formula  symmetry  case  functional  remark  result
Re₂CrCa₂O₁₂  P2₁  (101) face, spin-unpolarized  DFT (r2SCAN)  -  VBM depth below vacuum 7.5 eV
SnAuPt₄Y₅Sb₄  I4̄  -  DFT (r2SCAN)  -  formation enthalpy -1.3 eV atom⁻¹
Hf₂AsSe₂  R3̄m  (0001) face  r2SCAN+D4  -  work function φ 5.0 eV
SnZnNa₂O₄  Pc  -  r2SCAN+rVV10  -  mass density 4.27 g/cm^3; cohesive energy (E_coh) 4.11 eV atom⁻¹
SnAl₂Si₂O₈  C2/c  -  DFT (r2SCAN)  -  mass density 3.29 g/cm^3; ΔE vs. competing phases 47 meV atom⁻¹; cohesive energy (E_coh) 6.11 eV atom⁻¹
CdLaPO  P4/nmm  temperature: 300  DFT (r2SCAN)  -  lattice contribution to the thermal conductivity at 300 K, maximized over direction (Boltzmann equation, r2SCAN functional) 7.51 W/m·K; direction-averaged phonon thermal conductivity of the isotopically pure crystal at 300 K from the Boltzmann transport equation with r2SCAN 6.04 W/m·K; 4ph scattering rate Γ_4ph normalised by the total rate for heat-carrying modes at 300 K (BTE with r2SCAN force constants) 10.0 %; cutoff MFP giving half of the total lattice thermal conductivity at 300 K by the BTE with the r2SCAN meta-GGA 24.5 nm; κph,a (300 K, r2SCAN BTE) 7.51 W/m·K; component of the lattice thermal conductivity tensor along b at 300 K (DFT-r2SCAN, BTE) 7.51 W/m·K
NdBiTeO6  P212121  -  hybrid DFT (HSE06)  4f levels left out  calculated electronic band gap 4.5 eV
Ta₂PaB₃O₁₂  C2/c  (111) face  DFT (r2SCAN)  -  VBM depth below vacuum 7.3 eV
CoNi₂KO₆  Cmcm  temperature: 300, mass of: K, mass: 87.6  Boltzmann equation in r2SCAN+U, with K's mass set to 87.6  -  off-diagonal fraction of the phonon thermal conductivity at 300 K in an r2SCAN+U BTE calculation with the mass of one atomic species changed 1.07 %; τ_4ph⁻¹/τ_tot⁻¹ of heat-carrying modes (300 K, BTE, r²SCAN+U, modified mass for one element) 7.2 %; mean free path above which phonons carry half of the heat at 300 K (Boltzmann transport equation, r²SCAN+U, altered mass for one element) 49.0 nm; a-axis lattice thermal conductivity at 300 K (BTE, r2SCAN+U, atomic mass of one element modified) 58.01 W/m·K; r2SCAN+U phonon thermal conductivity in the b direction at 300 K from the Boltzmann transport equation with one element's atomic mass changed 68.10 W/m·K; lattice thermal conductivity along the c axis at 300 K (BTE, r2SCAN+U, one element's mass altered) 1.48 W/m·K
Cu₃KSe₂  P3̄m1  -  r2SCAN+rVV10  -  formation enthalpy -0.5 eV atom⁻¹
NaGa₃Se₂O₈F₆  R3̄m  -  hybrid DFT (HSE06)  -  magnetic moment per atom 0.0 μB/atom
Hf₃ScN  Pmn2₁  (001) face  DFT (r2SCAN)  -  surface energy σ 2.1 J/m^2